When the reaction Hf(NMe2)4 → HfC8H24N4(H)* (in which the surface's O-H bond parts, with what it took from the surface in brackets; Hf(NMe2)4 = tetrakis(dimethylamido)hafnium) at a full inhibitor layer of phenylphosphonic acid (bound by PhPO3H2 + OH* → PC6H5O3* + H* + H2O; 3.3 per nm²), less one molecule per cell, on a-HfO2 (6.7 OH/nm²) (A = 1.19 nm², P = 10 Pa) is calculated with transition-state theory on optB88-vdW//r²SCAN+rVV10 (remark: not checked against measurements; from a constrained structure, not a true saddle; one patch of a glass that a learned potential made; the top may be a constrained point on the way into the layer; with estimated vibrations), the log10 of the rate constant of the reaction from the adsorbed state in s⁻¹ (250 °C) is 1.9. When the reaction [C6H6N]* + ZrCl4 → Cl* + [C6H6N]ZrCl3 at a full inhibitor layer of aniline (bound by aniline → C6H6N* + ½ H2; 4.5 per nm²) on bare TiN(100) (1.78 nm² cell) is calculated with optB88-vdW//r²SCAN+rVV10 (remark: not checked against measurements; in the adsorbed product the ligand only bridges to the surface), the reaction energy (from the separated reactants to the adsorbed products) is 0.59 eV. When the reaction MeSO3H → O3SMe* + H* (by O-H scission; MeSO3H = methanesulfonic acid) on bare Ru(0001) surface (A = 1.01 nm², P = 10 Pa) is calculated with transition-state theory on rev-vdW-DF2//r²SCAN+rVV10 (remark: this method missed its lab check on sticking probabilities; a lower, reacted state exists), the log10 of the rate constant of the reaction from the adsorbed state in s⁻¹ (250 °C) is 13.0, the log10 of the reverse rate constant in s⁻¹ (250 °C) is -1.1 and the log10 of the reaction probability per collision (250 °C) is 0.0. We ran r²SCAN+rVV10 on the reaction Cl* + MoO2Cl2 → MoO2Cl3* (bound by one of its O in the place of that Cl) on Cu(100) with 0.5 ML Cl in fourfold hollows, c(2×2) (1.01 nm² supercell) (remark: the product is barely a minimum) and found that its length of the new Mo-Cl bond in the product is 2.33 Å and its length of the new O-Cu bond in the product is 2.10 Å. When methoxo(methyl)bis(methylcyclopentadienyl)hafnium adsorbed on α-cristobalite SiO2(101) with 4.9 Si-H per nm² (1.63 nm² cell, gas at 10 Pa) is calculated with transition-state theory on rev-vdW-DF2//r²SCAN+rVV10 (remark: not checked against measurements), the log10 of the equilibrium fractional coverage by the intact molecule, ignoring reactions (250 °C) is -9.8. When the reaction ZrCp(NMe2)3 → C11H22N3Zr* + H* (by C-H scission; ZrCp(NMe2)3 = (cyclopentadienyl)tris(dimethylamido)zirconium) at a full inhibitor layer of (dimethylamino)trimethylsilane (bound by SiMe3(NMe2) → SiC5H14N* + ½ H2; 2.0 per nm²) on bare W(110) surface (A = 1.48 nm², P = 10 Pa) is calculated with transition-state theory on r²SCAN+rVV10 (remark: not checked against measurements; a product has no bond to the surface, and might desorb; assumes that the H is carried off; with estimated vibrations), the log10 of the net rate per site in s⁻¹, ignoring competing reactions (150 °C) is -14.4, the log10 of the net rate per site in s⁻¹, ignoring competing reactions (250 °C) is -13.0 and the log10 of the net rate per site in s⁻¹, ignoring competing reactions (350 °C) is -12.0. When the reaction Hf(NEtMe)4 → Hf(NEtMe)3* + NEtMe* (opening one of the surface's Si-N bonds; Hf(NEtMe)4 = tetrakis(ethylmethylamido)hafnium) on amorphous Si3N4 surface with 4.3 F atoms and 4.3 NH groups per nm² (1.16 nm² supercell) is calculated with r²SCAN+rVV10 (remark: not checked against measurements; its edge-sharing tetrahedra may be unusually reactive; one patch of a glass that a learned potential made; the slab has a lower form), the reaction energy (from the separated reactants to the adsorbed products) is -1.47 eV.